Calculated properties

formula, symmetry, case, functional, remark, result
ZnAlRhO4, #74, temperature: 300, hybrid DFT (HSE06), -, "largest principal value of the lattice thermal conductivity tensor at 300 K (HSE06, phonon BTE) 49.18 W/m-K; κL,avg (300 K, isotopically pure, BTE, HSE06) 45.19 W/m-K; four-phonon scattering fraction for heat-carrying phonons at 300 K (BTE, HSE06) 3.4 %; Λ50 at 300 K (phonon BTE, HSE06) 187.9 nm; lattice thermal conductivity along the a axis at 300 K from the Boltzmann transport equation with HSE06 39.50 W/m-K; phononic thermal conductivity κph parallel to the crystallographic b axis at 300 K from the BTE at the HSE06 level 49.18 W/m-K"
Mg3VO4, Pm-3m, temperature: 300, hybrid DFT (HSE06), without scattering by spins, "largest principal value of the lattice thermal conductivity tensor at 300 K (HSE06, phonon BTE) 43.90 W/m-K; κL,avg (300 K, isotopically pure, BTE, HSE06) 45.88 W/m-K; lattice thermal conductivity along the a axis at 300 K from the Boltzmann transport equation with HSE06 43.90 W/m-K; phononic thermal conductivity κph parallel to the crystallographic b axis at 300 K from the BTE at the HSE06 level 43.90 W/m-K; c-axis κl at T = 300 K obtained by solving the BTE at the HSE06 level 43.90 W/m-K"